Formula & Symmetry & Method & Splitting of the top two valence bands [eV] \\
\hline
KTlCdCl$_{6}$ & #149 & r2SCAN+rVV10 & 0.00 \\
Ag$_{3}$BiS$_{3}$ & #161 & DFT-r2SCAN & 0.98 \\
CrPHS & #160 & r2SCAN+rVV10 & 1.11 \\
Zn$_{7}$V$_{3}$O$_{12}$(SO$_{4}$)(OH)$_{3}$ & #186 & DFT-r2SCAN & 0.03 \\
KTl2GaF6 & Fm-3m & DFT-r2SCAN & 0.00 \\
Rb$_{2}$AgRhBr$_{6}$ & #164 & r2SCAN+rVV10 & 0.00 \\
Cs$_{3}$Ag$_{2}$ScCl$_{8}$ & #164 & r2SCAN+rVV10 & 0.00 \\
CaGe$_{3}$S$_{4}$ & #6 & r2SCAN+rVV10 & 0.12 \\
CsAuI$_{2}$Br & #139 & r2SCAN+rVV10 & 0.47 \\
RaThP$_{2}$ & #166 & r2SCAN+rVV10 & 0.00 \\
ordered In$_{0.2}$Ga$_{0.8}$I & #71 & r2SCAN+rVV10 & 0.33 \\
CsBaTmCl$_{6}$ & #163 & r2SCAN+rVV10 & 0.00 \\
BaSbO2Cl & Cmcm & DFT-r2SCAN & 1.19 \\
BaPdF$_{4}$ & #70 & DFT-r2SCAN & 0.00 \\
Ca$_{7}$H$_{12}$Br$_{2}$ & #174 & DFT-r2SCAN & 0.00 \\
C7H9ClN4O & P-1 & r2SCAN+rVV10 & 0.06 \\
Mo2O3(PO4)2 & Pnma & DFT-r2SCAN & 0.00 \\
Cs$_{3}$Sn$_{2}$Br$_{3}$Cl$_{4}$ & #71 & r2SCAN+rVV10 & 0.51 \\
ordered Hg$_{0.25}$Zn$_{0.75}$Se & #31 & r2SCAN+rVV10 & 0.00 \\
disodium dichromate & #2 & DFT-r2SCAN & 0.01 \\
ordered GaSb$_{0.5}$P$_{0.5}$ & #122 & DFT-r2SCAN & 0.03 \\
NaAg$_{3}$O$_{2}$ & #72 & DFT-r2SCAN & 0.03 \\
NaAcF$_{4}$ & #123 & DFT-r2SCAN & 0.04 \\
KNaY$_{2}$F$_{8}$ & #47 & DFT-r2SCAN & 0.14 \\
olivine-type Mg$_{2}$SnS$_{4}$ & - & DFT-r2SCAN & 0.00 \\
Na$_{4}$ZrMo$_{4}$O$_{16}$ & #88 & DFT-r2SCAN & 0.00 \\
CaLaB5O10 & P21/c & DFT-r2SCAN & 0.00 \\
yttrium oxide fluoride & #70 & DFT-r2SCAN & 0.00 \\
dimagnesium titanate & #5 & DFT-r2SCAN & 0.00 \\
difluorophenol & #19 & r2SCAN+rVV10 & 0.00 \\
BaHgGa$_{2}$Cl$_{8}$ & #148 & r2SCAN+rVV10 & 1.97 \\
PtSi$_{3}$As$_{2}$ & #1 & DFT-r2SCAN & 0.13 \\